DFT results

Compound	Symmetry	System	measured	Functional	Result
CoNi3Si8	Pm-3m	neutral Si vacancy, pure-element reservoirs, 24-atom supercell	-	SevenNet-l3i5 (machine-learned potential)	E_form 0.61 eV
K2Sn2AsSb	P3m1	(11-20) surface, 4.3 Å film	-	DFT-PBE	EA 2.46 eV
PbF2	R-3m	O substituting for F, under -3% of biaxial strain in the (111) plane, 1 in 16	undoped PbF2 (cubic, Fm-3m): band gap 5.0 eV	r2SCAN+rVV10	calculated width of the largest electronic gap close to E_F 3.813 eV; calculated energy gap between occupied and unoccupied states 0.000 eV
Zn5S3Se2	R3m	-	-	DFT-r2SCAN	calculated width of the largest electronic gap close to E_F 2.042 eV; calculated energy gap between occupied and unoccupied states 2.042 eV
Al3Ga2AsSb4	Cm	-	-	LAK	formation energy from the elements -0.30 eV/atom
In5As4Sb	R3m	(11-20) facet, film 6.6 angstroms in thickness	-	DFT-PBEsol	ionisation energy 4.86 eV
BaPbTi2O6	Pmm2	-	-	DFT-PBE	mean atomic volume 13.9 Å³/atom
Ni4Mn3Al	Im-3m	-	-	SevenNet-l3i5 (machine-learned potential)	Hill shear modulus 38.67 GPa; E_VRH 107.4 GPa; highest Γ-point phonon frequency of the simulation cell 297.2 cm^-1; enthalpy of mixing ΔH_mix from the Pm-3m end members NiAl and NiMn 2.513 meV per atom; isotropic Poisson ratio (VRH) 0.389